HSE06 on r2SCAN geometries predicts that an In atom (bonded to 6 O; 3.65 Å from the defect) at an O vacancy with one H 3.4 Å away (charge -1; as H on metal; the missing O was bonded to 3 In and 1 Zn; the metals nearest to the vacant site are Ga at 1.6 Å, In at 1.7 Å, In at 2.4 Å, Zn at 3.0 Å and In at 3.6 Å) in amorphous phase of In-Ga-Zn-O with 2:1:1 cation stoichiometry (remark: such values missed their lab check, which had only other elements; a learned potential made the glass; metals trap two of the electrons, and in HSE06 such forms are almost never as stable as charge +1) has a ¹¹⁵In C_Q of -132 MHz.
PBE0-D3(BJ)/SMD//B3LYP-D4 gives the aqueous cleavage of the Si-O bond of Si(OH)3-OSi(OSiH3)3 (a cluster model of SiO2) by HF with H3O⁺ (3 further explicit waters, etchant at 1 mol/L, its parts already together, associative path) (remark: this method missed its lab check) a largest free energy barrier at 25 °C measured from the reactants or any preceding minimum of 61.9 kJ mol⁻¹ and a lg(k/s⁻¹) per bond from Eyring theory at 25 °C and c(preassociated etchant) = 1 mol/L of 1.9.